First-principles data

- Mg₂RuSn [P6₃/mmc], neutral antisite Sn on the Mg sublattice, 32-atom supercell, referenced to the pure elements: r2SCAN formation enthalpy -0.22 eV
- Pt₃TeSSe₄ [P3m1], Fe substituting for Te, 1 out of 4: r2SCAN+D3(BJ) lattice parameter along the a axis 3.745 angstrom, unit-cell parameter c 15.13 angstrom, avg. dopant–NN distance (3 neighbors) 2.517 angstrom, change in average atomic volume -3.487 %